CuAu-type InCuS<sub>2</sub>, Ti substitutional on In, 1 in 8 / DFT-PBEsol / calculated widest gap in the density of states around E<sub>F</sub> 0.279 eV / calculated ε(lowest unoccupied) − ε(highest occupied) 0.000 eV; vs observed: undoped InCuS2 (chalcopyrite): band gap = 1.5 eV (direct, rounded value)